Mg2InSn [Cmmm] | PET-OMat-S (machine-learned potential) | energy of formation: -0.12 eV per atom
SrLiNaGeS₄ [I-4] | PBEsol | mean electronic relative permittivity: 4.966 | long-wavelength refractive index (mean over directions): 2.228 | birefringence (extraordinary less ordinary index): -0.002
WTiO₄ (tungsten titanium oxide) [I-4m2], (100) facet, slab thickness = 5.8 Å | LDA | density of states within about 0.2 eV of the Fermi level: 0.390 states/eV per atom
In₃NAs₂(100) slab [Imm2], slab thickness = 6.0 Å | PBEsol | ionization potential: 5.02 eV
Li₂AgSb (lithium silver antimonide) [Cmcm], point defect Te_Sb, 1/8 substitution | WC (remark: doubtful) | net spin moment of the cell: 0.215 μB | largest spin moment on one atom: 0.018 μB
α-tin selenide [Pnma], free-standing 2D crystal, 2 layers thick | rev-vdW-DF2 (remark: doubtful) | cleavage energy: 0.48 J/m²
NiCoB₂ (nickel cobalt boride) [P2₁/m], (001) facet, slab thickness = 16.0 Å | r2SCAN | mean distance to the nearest neighbour: 1.923 Å | distance between the film's outermost nuclei: 14.89 Å | shortest distance between two atoms: 1.774 Å
MoWS₃Te [P3m1], neutral point defect V_Te (site 2 of 2), 36-atom simulation cell, with respect to the elemental phases | RPBE (remark: doubtful: it includes the strain energy of another functional's geometry) | defect formation energy: 0.26 eV